Calculated properties

crystal & theory & remark & E_seg relative to the most stable bulk Rh site (negative = bound) [eV] \\
\hline
B diffusion along the Σ5 (210)[001] symmetric tilt grain boundary in fcc Rh & DFT-PBEsol & the same calculation in r2SCAN missed its lab check & -1.27 \\